DFT results

According to HSE06 hybrid DFT, tetragonal Ca2BiH2 (space group I4/mmm) has a calculated band gap of 0.00 eV.
According to HSE06 hybrid DFT, rhombohedral Mg2InCr3S8 (space group R-3m) has a calculated band gap of 2.69 eV.
According to r2SCAN+rVV10, Li3Mg2Sn3 (space group Immm) has an energy of formation of -0.30 eV/atom.
According to r2SCAN meta-GGA, ScRuB2 (space group Pnma) has a spread of the superconducting gap over the Fermi surface in r2SCAN of 28 %, a coherence length without defects of 12.8 nm, a London penetration depth without defects in r2SCAN of 135 nm, a product of λ and the phonons' mean square energy in r2SCAN of 1327 meV² and a logarithmic mean energy of the phonons that couple in r2SCAN of 30.3 meV.
According to r2SCAN meta-GGA, the cubic IrHgIn3 (100) surface (space group Pm-3m) has a work function of 4.15 eV.
According to DD-RSH-CAM with spin-orbit coupling, cubic Hf3Ni3Sb4 (space group I-43d) has a calculated band gap of 0.43 eV.
According to Boltzmann equation in r2SCAN, trigonal LaGeSbO6 (space group P312) has a share of the lattice thermal conductivity that is tunnelling between modes at 300 K by the Boltzmann equation in r2SCAN of 2.46 %, a ratio of the best direction's lattice thermal conductivity to the worst's at 300 K by the Boltzmann equation in r2SCAN of 1.33, a lattice thermal conductivity in its worst direction at 300 K by the Boltzmann equation in r2SCAN of 7.58 W/(m K), a mean width of the phonons, as a share of their frequency, at 300 K by the Boltzmann equation in r2SCAN of 1.15 % and a mean lattice thermal conductivity in r2SCAN at 300 K of 9.24 W/(m K).
According to r2SCAN, Reuss's bound at 300 K, ZnScGaO4 (space group P4122) has a Reuss bulk modulus at 300 K by r2SCAN of 172.1 GPa.
At the r2SCAN meta-GGA level, orthorhombic HfMoSi (space group Pnma) shows a volume of 16.4 Å³/atom.
According to Boltzmann equation in r2SCAN, GaAs (gallium arsenide) has a ratio of the best direction's lattice thermal conductivity to the worst's at 300 K by the Boltzmann equation in r2SCAN of 1.00, a lattice thermal conductivity in its worst direction at 300 K by the Boltzmann equation in r2SCAN of 44.30 W/(m K), a mean width of the phonons, as a share of their frequency, in r2SCAN at 300 K of 0.5 % and a mean lattice thermal conductivity at 300 K by the Boltzmann equation in r2SCAN of 44.30 W/(m K). In experiments on it, the thermal conductivity is 46 W/(m K) (high resistivity).
According to r2SCAN meta-GGA, Ti2Ta2C3 (space group C2/m) has a density of 9.73 g/cm³, an energy above competing phases of 21 meV/atom, a cohesive energy of 7.73 eV/atom and a states at Fermi level of 0.29 per eV per atom.
According to r2SCAN meta-GGA, La4P3Br (space group Cmmm) has a bulk modulus of 70 GPa.
According to HSE06 hybrid DFT, monoclinic Ba2W2N5 (space group C2/m) has a volume of 16.8 Å³/atom.
According to perturbation theory (r2SCAN), tetragonal AgCuInGaTe4 (space group I-4) has an electronic permittivity, as AMSET was given it of 10.9.
At the r2SCAN meta-GGA level, the (211) surface of Zn3BeSe4 (space group P-43m) shows a surface energy of 0.66 J/m2.
At the r2SCAN meta-GGA level, trigonal CdZn4S5 (space group P3m1) shows a shear modulus of 30 GPa and a Young's modulus of 78 GPa.